Q: What does HSE06 give for BaZn(CO3)2 (R-3)?
A: The calculated VBM–CBM gap is 5.81 eV.

Q: What does r2SCAN give for A15 W(1 0 0) surface?
A: The adsorption energy of intact H₂O (r²SCAN) is -1.01 eV.